First-principles data

r2SCAN predicts that an O atom (bonded to 1 In, 1 Ga and 2 Zn; 3.38 Å from the defect) at interstitial H (charge -1; as a hydroxyl; nearest metals Zn at 2.3 Å, Zn at 2.4 Å, Zn at 2.5 Å, In at 2.9 Å and Zn at 2.9 Å) in amorphous In-Ga-Zn-O (In:Ga:Zn = 5:1:6) (remark: not checked against measurements; a learned potential made the glass; it may ionize in a larger cell; metals trap two of the electrons, and in HSE06 such forms are almost never as stable as charge +1; includes a lasting rearrangement of the glass; without the cell's charged background, about 0.2 eV higher per unit of positive charge; with the core hole its sign may differ) has a ΔEB(O 1s, initial state) with respect to the pristine-film O average of 0.40 eV and a defect-induced initial-state shift in the O 1s binding energy of the same atom of -0.09 eV.
r2SCAN molecular dynamics predicts that one impact of a neutral 25 eV Ar atom on silanol-bearing (4.9 single SiOH per nm²) α-cristobalite SiO2(101) given 2.5 HF per nm² (perpendicular impact on a slab at 0 K, lateral offsets of 1.30 Å from O lying 1.1 Å below the uppermost host atom and 0.26 Å from Si lying 2.1 Å below it, depth negative above that atom) (remark: one trajectory, not a mean) has a kinetic energy of the substrate at t = 1.2 fs of 0.00 eV, a kinetic energy of the substrate at t = 7.1 fs of 0.00 eV, a kinetic energy of the substrate at t = 13 fs of 0.01 eV, a kinetic energy of the substrate at t = 18.9 fs of 0.04 eV, a kinetic energy of the substrate at t = 24.9 fs of 0.11 eV and a kinetic energy of the substrate at t = 30.9 fs of 0.52 eV.
r2SCAN+rVV10 on rescaled r2SCAN geometries predicts that interstitial B in CoSi2 [Fm-3m] (most stable site, B takes a site of Co and pushes that atom out, B next to 8 Si, host Co displaced off the lattice sites, B taken from α-rhombohedral B) (remark: not checked against measurements; the lowest interstitial has a host atom off its site, which may take a high barrier to reach; in the undisturbed crystal it would dissolve less, bind to vacancies much more strongly and perhaps move faster) has a solution energy without ZPE correction of 0.69 eV.
DD-PBE0 on HSE06 geometries gives Re on Si's site in 4H-SiC [P63mc] (4H polytype, charge 0, spin 1/2, on the hexagonal site of Si, about Cs symmetry, nucleus: Si with 4 C at 1.88 to 1.90 Å, 3.1 Å from the atom with the most spin, mean of 2 alike) (remark: a mean over unlike nuclei or directions) a Voronoi spin population of the atom of 0.020 electrons.
TASK predicts that a regular Hf atom (as a self-trapping site) near the interface of HfO2/SiO2 on Si0.75Ge0.25(001) strained to Si (2.8 Å deep in a-HfO2, measured from interface 3, the 2nd SiO2/HfO2 interface, 5-fold O-coordinated site) (remark: one site in one model; shallow levels aren't counted) has a stable charge from the valence band maximum to the conduction band minimum of Si0.75Ge0.25 of 0.00 e.
r2SCAN+rVV10 gives Mg/Ta co-doped orthorhombic Pbcn Hf0.5Zr0.5O2 with 3.12% Mg and 6.25% Ta on the cation sites (relaxed lattice parameters and positions (zero stress), one Zr15Hf14Ta2MgO64 SQS, no configurational averaging) a unit-cell volume per cation site of 36.33 Å3.
ωB97X-D3(BJ) gives the reactant complex of the gas-phase protolysis Al(CH3CH(CH3)O)(CH3)2 + CH3C(O)OH → Al(CH3C(O)O)(CH3)2 + CH3CH(CH3)OH (singlet) a H–O distance (bond formed in the reaction) of 2.50 angstrom and a H-O Mayer bond order (bond formed by the reaction) of 0.00.
ωB97M-V//PBE0-D3(BJ) predicts that the gas-phase reaction Co(Me-amd)2 + H2O → Co(OH)(Me-amd) + HMe-amd (Me-amd: N,N'-dimethylacetamidinato) (remark: not checked against measurements; a ground state's spin is unsure) has a ΔG (500 K, 1 bar) of 30 kJ mol⁻¹ and a ΔG (700 K, 1 bar) of 18 kJ mol⁻¹.
PBEsol on r2SCAN geometries predicts that Bi_i in amorphous Ti42Si8N50 (initially placed in the largest voids and relaxed, averaged over sites) (remark: the same calculation in r2SCAN missed its lab check; a learned potential made the glass; other atoms move most in some hops; single hops understate the barrier to diffusion) has a lowest single-hop migration barrier of 3.12 eV and a dissolution energy at the saddle point of the lowest-barrier hop, relative to bulk Bi of 3.64 eV.
r2SCAN ΔSCF on HSE06 geometries predicts that a Si atom (bonded to 1 F at 1.61 Å and 3 Si at 2.34 to 2.42 Å; bonded to the added F; 0.7 Å into the Si from the interface) at a Si dangling bond (backed by three Si, a model of the Pb1 centre) with added F (charge 0; at the interface) in a stack of SiO2 on Si(001) (remark: atoms' shifts narrowly missed their lab check; one small model of the interface; the frozen core made Si's shifts 12% too large in test molecules) has a Si 2p BE shift (zero at the mean line inside defect-free Si) of 1.24 eV.
optB88-vdW//rev-vdW-DF2 predicts that the net reaction TiI4(g) + 2SiH3N(CH3)2(g) = TiSi(s) + SiI4(g) + 2HN(CH3)2(g) + 2H2(g) (remark: this method missed its lab check, putting depositions too far uphill) has a ZPE-uncorrected reaction energy (electronic energies only) of 1.02 eV, a free energy of reaction, ΔGr, at 200 °C and a partial pressure of 1 bar for each gas of 0.16 eV, a free energy of reaction, ΔGr, at 300 °C and a partial pressure of 1 bar for each gas of -0.03 eV and a free energy of reaction, ΔGr, at 400 °C and a partial pressure of 1 bar for each gas of -0.22 eV.
PBEsol ΔSCF on r2SCAN+rVV10 geometries gives a C atom (bonded to H and 2 C, and to Ru of the surface; one of 2 alike) of intact adsorbed RuCp2 on RuAl(110) (clean surface) (adsorbed at an areal density of 1.00/nm²) (remark: not checked against measurements; partly dissociated, with a bond stretched by over 18%; at best metastable, as a reacted form is lower) a vacuum-referenced C 1s binding-energy shift (work function of the adsorbate-free surface added) vs. C bonded to H, 2 C and Ru in gas-phase bis(cyclopentadienyl)ruthenium of -1.37 eV.
r2SCAN on HSE06 geometries predicts that Al incorporated on the Ge sublattice complexed with Si incorporated on the Ge sublattice in quartz-type GeO2 (charge 0, spin 1/2, about C1 symmetry, nucleus: Si with 4 O at 1.60 to 1.63 Å, part of the defect, 3.48 Å from the atom with the most spin) (remark: HSE06, which gave the structure, may spread the hole too far; the isotropic part lacks core polarization) has an isotropic HFCC of ²⁹Si of 3.15 MHz and an axial spin-dipolar term b of the ²⁹Si A-tensor (A∥ = a_iso + 2b) of -0.33 MHz.
HSE06 on r2SCAN geometries gives an O atom (neighbours Ga at 1.82 Å (which has 4 O), Ga at 1.85 Å (3 O), Ga at 1.86 Å (5 O); 2.46 Å from the defect) at an O vacancy holding one H (charge -1; as H on metal; the missing O was bonded to 3 Ga; nearest metals Ga at 1.5 Å, Ga at 1.5 Å, Ga at 1.8 Å, Ga at 3.3 Å and Ga at 3.5 Å) in a-GaZnO (Ga:Zn = 5:1) (remark: such values missed their lab check; a learned potential made the glass; metals trap two of the electrons; the sign means little, as η is near 1) a C_Q (e²qQ/h) of ¹⁷O of 4.86 MHz and an EFG asymmetry parameter η of 0.90.
PBEsol on HSE06 geometries gives Li on Ga's site next to Sc on Ga's site in wurtzite GaN [P63mc] (charge 0, spin 1, about Cs symmetry, nucleus: Ga with 4 N at 1.93 to 1.96 Å, 1.96 Å from the atom with the most spin, mean of 2 alike) (remark: the isotropic part lacks core polarization) an isotropic hyperfine parameter a(⁶⁹Ga) of -35.4 MHz and a b(⁶⁹Ga) (axial hf term, A∥ = a + 2b) of 1.07 MHz.
PBEsol + Landauer transport predicts that Mn substituting for Ni at the (011) twin boundary in MnP-type NiSi (3.01 solute atoms per nm²) (remark: the same calculation in r2SCAN missed its lab check on pure metals' clean boundaries; the functionals differ widely on the added resistance; what a magnetic solute adds depends strongly on the functional; the functionals differ on the solute's moment; may not be converged) has a RA_doped − RA_clean of 0.53 fΩ m², a Sharvin-corrected specific resistance of 2.31 fΩ m², a mean electron reflection probability of 56.8 % and an areal Landauer conductance of 0.2463 ×10¹⁵ S/m².
PBEsol predicts that the band of the bend of CH bonded to two C and Ru (mixed with the C-C stretch of CH bonded to two C and Ru; the 3rd highest in wavenumber of 5 such; 3 modes per cell) at the reacting site after the step O-H* + Ru(EtCp)2 → O-Ru(EtCp)* + EtCpH on surface-hydroxylated α-Al2O3(0001) with bridge-bonded OH at an areal density of 15.3 nm⁻² (1.4 nm² supercell) (remark: not checked against measurements; the product may have lower forms; rough, from few k-points) has an infrared band strength per cell, summed over the two in-plane axes of 19 km/mol.
HSE06 ΔSCF on r2SCAN+rVV10 geometries predicts that a C atom (in C5HF6O2; bonded to 3 F and C; C-F 1.33 to 1.37 Å, C-C 1.54 Å) of reacted hexafluoroacetylacetone (enol) (split into C5HF6O2 (on In) and H (on O)) on (111) facet of In2O3 in the bixbyite structure, hydroxylated to 3.4 bridging OH per nm² (adsorbed at an areal density of 0.56/nm²) (remark: not checked against measurements; other products may be lower; less sure, as electrons probably drifted into a level that the hole pulls down) has a C 1s core-level shift (CLS) referenced to C in gas-phase hfacH bound to 3 F and C with bond lengths to heavy atoms of 1.32, 1.34, 1.35 and 1.54 Å of -1.69 eV.
DD-PBE0 on HSE06 geometries gives a substitutional Mg atom complexed with a substitutional N atom in C [Fd-3m] (charge 0, spin 1/2, about Cs symmetry, nucleus: C with 4 C at 1.48 to 1.55 Å, 1.48 Å from the atom with the most spin) a ¹³C isotropic hyperfine parameter a_iso of -16.1 MHz, a ¹³C anisotropic hyperfine parameter b (A∥ = a + 2b) of 1.64 MHz and a Voronoi spin population of the atom of 0.002 electrons.
RPBE//rev-vdW-DF2 predicts that H2 adsorbed on Al-terminated Al3Ti(110) precovered with 17.1 Al per nm² (1.4 nm² cell) (remark: the same calculation in rev-vdW-DF2 missed its lab check on clean surfaces) has an adsorbate binding energy (negative = attractive) of 0.01 eV and a change in adsorption energy relative to the clean surface (positive = weaker binding) of 0.00 eV.
r2SCAN gives polar orthorhombic (Pca21) ZrO2 with Sc on 12.5% of the cation sites and Mo on 6.25% of the cation sites (stress-free, one quasi-random Zr26Sc4Mo2O64 cell, uniform polarization reversal through the tetragonal structure) (remark: not checked against measurements) a polarisation switching barrier of 17.6 meV per formula unit, an E_reversed − E_initial (dopants fixed in place) of 1.5 meV per formula unit and a c-axis spontaneous polarization, half the polarization change on switching of 43.9 μC cm⁻².
PBEsol predicts that the band of the symmetric stretch of H bonded to Ge and Si (one mode per cell) at the reacting site after the step Ge2H6(g) → Ge2H5* + H* (at the two atoms of one dimer (bare Ge and bare Ge)) on (2×1) reconstruction of clean Si(001) (2.4 nm² supercell) (remark: not checked against measurements; the product may have lower forms) has an out-of-plane IR intensity per cell of 3.0 km/mol.
r2SCAN gives an O atom (bonded to 3 In; to 4 In without the defect; 2.00 Å from the defect) at an O vacancy with one H 3.2 Å away (charge -1; as H on metal; the missing O was bonded to 4 In; the metals nearest to the vacant site are In at 1.8 Å, In at 1.8 Å, In at 2.4 Å, In at 3.8 Å and In at 3.8 Å) in amorphous In-Ga oxide (In:Ga = 3:1) (remark: not checked against measurements; a learned potential made the glass; metals trap two of the electrons, and in HSE06 such forms are almost never as stable as charge +1; without the cell's charged background, about 0.2 eV higher per unit of positive charge; with the core hole its sign may differ) a ΔEB(O 1s, initial state) with respect to the pristine-film O average of -0.88 eV and a defect-induced initial-state shift in the O 1s binding energy of the same atom of -0.80 eV.
LAK on r2SCAN geometries gives an In atom (bonded to 6 O; 2.45 Å from the defect) at an O vacancy (charge +2; the missing O was bonded to 2 In and 1 Ga; nearest metals Ga at 2.1 Å, In at 2.4 Å, In at 2.4 Å, Zn at 2.9 Å and In at 3.5 Å) in amorphous In-Ga-Zn oxide (In:Ga:Zn = 10:1:1) (remark: such values missed their lab check, which had only other elements; a learned potential made the glass) a quadrupole coupling constant C_Q of ¹¹⁵In of 100 MHz.